Simulation summary

Q: What does PBEsol ΔSCF on r2SCAN+rVV10 geometries give for a Ti atom (in C12H30N3Ti; bonded to 3 N, and to O of the surface) of the adsorbed product of the step O-H* + Ti(NEt2)4 → O-Ti(NEt2)3* + HNEt2 on hydroxylated anatase TiO2(001) at a terminal OH coverage of 4.7 nm⁻² (0.78 nm⁻² coverage) (remark: its lab check passed, but had no case like this; the real surface's full reconstruction is left out; the product may have lower forms; less sure for a transition metal in a compound)?
A: The Ti 2p3/2 core-level shift with respect to the substrate line is -2.54 eV.

Q: What does RPBE ΔSCF on r2SCAN+rVV10 geometries give for a surface Ti atom (bonded to 5 N, and to C of the adsorbate; 0.1 Å below the adsorbate-free surface's top heavy atom; one of 4 alike) beside intact adsorbed CoCp(CO)2 on TiN(100) (clean surface) (0.86 nm⁻² coverage) (remark: its lab check passed, but had no case like this; partly dissociated, with a bond stretched by over 18%)?
A: The Ti 2p3/2 core-level shift with respect to the substrate line is 0.14 eV.

Q: What does PBEsol ΔSCF on r2SCAN+rVV10 geometries give for a surface Ti atom (bonded to 8 Si, and to C and Ru of the adsorbate; level with the adsorbate-free surface's top heavy atom; one of 2 alike) beside intact adsorbed RuCp2 on bare (001) surface of C54-TiSi2 (0.64 nm⁻² coverage) (remark: its lab check passed, but had no case like this; the thin slab distorts; the surface is metastable, as it has a lower form; partly dissociated, with a bond stretched by over 18%; a bond of the surface opens)?
A: The Ti 2p3/2 core-level shift with respect to the substrate line is 0.61 eV.